Simulation summary

[r²SCAN+rVV10] Cs2SiAs2 (Ibam): formation energy = -0.63 eV/atom
[r²SCAN] Ba2PdRhN2 (Pmmm): formation energy = -0.56 eV/atom
[r²SCAN+D4, averaged at 300 K] tetragonal CuI: mean hole mass = 0.80 mₑ; vs expt.: CuI (F-43m): hole mass 1.4 m_e (from emission band temperature shift, exciton-electron collision emission)
[GGA-PBEsol] CaYTl2 (Fm-3m): logarithmic mean energy of the phonons that couple = 8.0 meV, London penetration depth without defects = 45 nm, coherence length without defects = 1301 nm, product of λ and the phonons' mean square energy = 53 meV²